Computed values

Calculations on Li interstitial at a threading edge dislocation in hexagonal gallium nitride (space group No. 186) (Burgers vector 1/3⟨11-20⟩, line along [0001], glide plane (1-100), core structure: 8 ring, one defect per 10.4 Å of line) with r2SCAN meta-GGA yield a nearest-neighbor distance of Li at the dislocation core, charge state +1 of 1.88 Å, a Loewdin partial charge of the lithium atom at the dislocation core, for overall defect charge +1 of 0.79 e, a distance of the lowest-energy site from the dislocation core centre, charge state +1 of 1.3 Å and an excess Voronoi volume, in the undecorated dislocation core, of the lowest-energy site for defect charge +1 of 11.1 %.
With r2SCAN meta-GGA, we obtain for Li interstitial at the 90° Shockley partial dislocation in cubic silicon (space group No. 227) (Burgers vector 1/6⟨112⟩, line along ⟨110⟩, glide plane (111), core structure: glide set, with the double-period reconstruction, one defect per 15.4 Å of line) a shortest interatomic distance from Li in the bulk crystal (charge state +1) of 2.44 Å and a Löwdin partial charge of Li in the bulk for the +1 charge state of 0.75 e.